Calculated properties

Ta2SrLiO6F [Imma, no. 74] by DFT-r2SCAN → distance to the next valence band 0.00 eV
ZnGa6Al2 [P-6m2] by DFT-r2SCAN → resistivity times mean free path along worst axis 6.55 ×10⁻¹⁶ Ω m²
Li2AgVCl6 [R3] by r2SCAN+U shifted to the HSE06 gap → refractive index at long wavelengths 1.89, electronic permittivity 3.56, refractive index at 589 nm 1.95, birefringence at long wavelengths 0.008, birefringence at 589 nm 0.015, onset of direct absorption at 1 per μm 2.67 eV
Ga3Co4Hf [P4/mmm, no. 123] by DFT-r2SCAN → elastic constant (C11) 303 GPa, elastic constant (C12) 72.3 GPa, elastic constant (C13) 119 GPa, elastic constant (C33) 291 GPa, elastic constant (C44) 109 GPa, elastic constant (C66) 66.9 GPa
La4Ba [I4/mmm, no. 139] by DFT-r2SCAN → states at the Fermi level per eV per atom of its element (Ba 5d) 1.16, states at the Fermi level per eV per atom of its element (La 5d) 0.84, states at the Fermi level per eV per atom of its element (La 4f) 0.085
GaCu2Zr2 [P4/mbm, no. 127] by DFT-r2SCAN → colour CIELAB (L*) 80, colour CIELAB (a*) -2, colour CIELAB (b*) 3, colour CIELAB (C*) 4
YLa3O [Pm-3m, no. 221] by r2SCAN+rVV10 → volume 27.6 Å³ per atom
PuCe2Ba3O9 [P-3m1, no. 164] by DFT-r2SCAN → nearest neighbours (Pu–O) 2.19 Å, nearest neighbours (Ce–O) 2.22 Å, nearest neighbours (Ba–O) 3.11 Å
VIn3O6 [R-3, no. 148] by r2SCAN+U shifted to the HSE06 gap → refractive index at long wavelengths 2.04, electronic permittivity 4.16, refractive index at 589 nm 2.12, birefringence at long wavelengths 0.044, birefringence at 589 nm 0.073, onset of direct absorption at 1 per μm 2.55 eV
Tl2PbIn2Br6 [C2/m] by r2SCAN+rVV10 → electrons per atom (filled shells, In 5s) 1.9, band centre from the valence band top (filled shells, In 5s) -2.49 eV, electrons per atom (filled shells, In 5p) 0.9, electrons per atom (filled shells, Br 4p) 5.4, band centre from the valence band top (filled shells, Br 4p) -2.51 eV
Ga8Au2Ni3 [Cmmm, no. 65] by DFT-r2SCAN → unscreened plasma energy of free electrons 5.65 eV, least unscreened plasma energy over polarisations 5.21 eV, lowest plasmon 14.96 eV, plasmonic quality −ε1/ε2 at 633 nm 0.40, sunlight absorbed by an opaque piece 33 %, daylight through a 10 nm film 22 %
PaP [Fm-3m, no. 225] by DFT-r2SCAN → colour CIELAB (L*) 58, colour CIELAB (a*) 7, colour CIELAB (b*) -10, colour CIELAB (C*) 12
Ag2HgGeTe3Se [Cm] by DFT-HSE06 → calculated band gap 0.52 eV
Sr3AuGa [C2/m] by DFT-r2SCAN → net magnetic moment 0.07 μB per atom
CoEr2BaO5 [Pnma, no. 62] by r2SCAN+U → electron density of states mass 5.1 m_e, effective density of conduction states at 300 K 2.9e+20 per cm³, distance to the next conduction band of its spin 0.00 eV, hole mass 41 m_e, hole density of states mass 20 m_e, effective density of valence states at 300 K 2.2e+21 per cm³
Al2Cr3B2 [Cmmm, no. 65] by DFT-r2SCAN → bulk modulus 160 GPa